First-principles data

Calculations on Nb7P4 (20-1) (C2/m, monoclinic) with r2SCAN yield a work function of 3.69 eV.
Calculations on Zr2PtSi2 (Immm, orthorhombic) with r2SCAN yield a formation energy of -1.10 eV/atom.
With an estimate of Ce³⁺'s light (r2SCAN+U ΔSCF and a learned potential's force constants), we obtain for KGdSiS4 (P2_1/m, monoclinic) an estimated Stokes shift of Ce³⁺ of 0.22 eV and an estimated width of each of Ce³⁺'s two emission bands at 300 K of 185 meV.
With r2SCAN, we obtain for YZr3N4 (Pm-3m, cubic) a shear modulus of 160 GPa and a Young's modulus of 393 GPa.
With HSE06 with spin-orbit coupling where it matters, at 300 K, we obtain for CaTa2O6 (calcium metatantalate) (Pm-3, cubic) a density-of-states mass of the electrons in HSE06 of 0.97 mₑ.
With r2SCANh, we obtain for Sr23LuSn4O32 (Cmmm, orthorhombic) a volume of 17.1 Å³/atom.
With r2SCAN, we obtain for La4Ni2Ru (001) (I-42d, tetragonal) (without spin polarization) a surface energy of 0.80 J/m2.
With the study of a defect (r2SCAN+rVV10, against HSE06's band edges), we obtain for interstitial manganese in ordered Mg0.2Cd0.8Se (I-4, tetragonal) a defect's formation energy in mid-gap, under the growth that favours it of 0.23 eV and an interstitial's formation energy in mid-gap, from its element of -0.17 eV.
With r2SCAN, we obtain for Zr3WN6 (Iba2, orthorhombic) a bulk modulus of 155 GPa.
Calculations on Ca4HfN4 (P-1, triclinic) with r2SCAN+rVV10 yield a formation energy of -1.40 eV/atom.
Calculations on a neutral sulfur-site vacancy in zinc-blende cadmium sulfide with HSE06 yield a change of the net moment by a vacancy of 0.00 μB.
With r2SCAN, we obtain for CaV2O6 (calcium metavanadate) (Pbcn, orthorhombic) a volume of 11.3 Å³/atom.